DFT results

formula & system & theory & remark & result \\
\hline
interstitial H in amorphous In-W-Zn oxide (In:W:Zn = 3:1:2) & mean over samples, Fermi level at the conduction band minimum, against ½H2 & HISS & a learned potential made the glass; not checked against measurements; single trapped electrons weren't searched, and may be lower in hybrids & defect formation energy at the lowest-energy site, q = +1 -0.39 eV; energy of formation at the most favourable site (charge -1, only the hydride included at -1) -0.40 eV \\
interstitial H in amorphous In-Ga-Sn-Zn oxide (In:Ga:Sn:Zn = 2:1:1:2) & 145-atom sample no. 1, Fermi level at the conduction band minimum, against ½H2 & DD-PBE0 & a learned potential made the glass; not checked against measurements & defect formation energy at the lowest-energy site, q = +1 -0.81 eV; energy of formation at the most favourable site (charge -1, only the hydride included at -1) 0.94 eV; minimum formation energy across sites in the -1 charge state (O–H configuration with two electrons trapped nearby) 0.28 eV \\
H interstitial in amorphous In-Ga-Zn-O (In:Ga:Zn = 5:1:6) & 162-atom sample no. 2, Fermi level at the conduction band minimum, against ½H2 & HISS & a learned potential made the glass; not checked against measurements; includes a lasting rearrangement of the glass & minimum formation energy across sites in the -1 charge state (O–H configuration with two electrons trapped nearby) -0.24 eV \\
H interstitial in amorphous In-Si-Zn-O (In:Si:Zn = 3:1:2) & 145-atom sample no. 6, Fermi level at the conduction band minimum, against ½H2 & HSE06 (relaxed in HSE06) & a learned potential made the glass; not checked against measurements & defect formation energy at the lowest-energy site, q = +1 -0.81 eV; energy of formation at the most favourable site (charge -1, only the hydride included at -1) 0.48 eV \\
an O vacancy in amorphous In-Zn oxide (In:Zn = 1:3) & 153-atom sample no. 1, Fermi level at the conduction band minimum, against ½O2 & DFT-r2SCAN & a learned potential made the glass; not checked against measurements & defect formation energy at the lowest-energy site, q = +2 1.35 eV \\
hydrogen interstitial (H_i) in amorphous In-Ge oxide with In:Ge = 5:1 & 155-atom sample no. 5, Fermi level at the conduction band minimum, against ½H2 & HISS & a learned potential made the glass; not checked against measurements; includes a lasting rearrangement of the glass & minimum formation energy across sites in the -1 charge state (O–H configuration with two electrons trapped nearby) -0.33 eV \\
interstitial H in amorphous In-Sn-Zn oxide (In:Sn:Zn = 1:1:1) & mean over samples, Fermi level at the conduction band minimum, against ½H2 & DD-PBE0 & a learned potential made the glass; not checked against measurements & defect formation energy at the lowest-energy site, q = +1 -1.18 eV; energy of formation at the most favourable site (charge -1, only the hydride included at -1) 0.67 eV \\
hydrogen interstitial (H_i) in amorphous In-Si oxide with In:Si = 5:1 & 155-atom sample no. 2, Fermi level at the conduction band minimum, against ½H2 & DFT-r2SCAN & a learned potential made the glass; not checked against measurements & defect formation energy at the lowest-energy site, q = +1 -1.48 eV; energy of formation at the most favourable site (charge -1, only the hydride included at -1) 0.58 eV \\
an O vacancy in amorphous In-Zn oxide (In:Zn = 5:1) & 174-atom sample no. 4, Fermi level at the conduction band minimum, against ½O2 & HISS & a learned potential made the glass; not checked against measurements & defect formation energy at the lowest-energy site, q = +2 1.59 eV \\
interstitial H in amorphous In2O3 (in cells of 150 atoms) & mean over samples, Fermi level at the conduction band minimum, against ½H2 & HISS & a learned potential made the glass; not checked against measurements & defect formation energy at the lowest-energy site, q = +1 -1.43 eV; energy of formation at the most favourable site (charge -1, only the hydride included at -1) 0.83 eV \\
H interstitial in amorphous In-Ga-Sn-O (In:Ga:Sn = 4:1:1) & 155-atom sample no. 2, Fermi level at the conduction band minimum, against ½H2 & DFT-HSE06 & a learned potential made the glass; not checked against measurements & defect formation energy at the lowest-energy site, q = +1 -1.48 eV; energy of formation at the most favourable site (charge -1, only the hydride included at -1) 0.78 eV \\
interstitial H in amorphous In-Sn oxide (In:Sn = 5:1) & 155-atom sample no. 4, Fermi level at the conduction band minimum, against ½H2 & DFT-r2SCAN & a learned potential made the glass; not checked against measurements; the trap may ionise in a larger cell; includes a lasting rearrangement of the glass & minimum formation energy across sites in the -1 charge state (O–H configuration with two electrons trapped nearby) -0.02 eV \\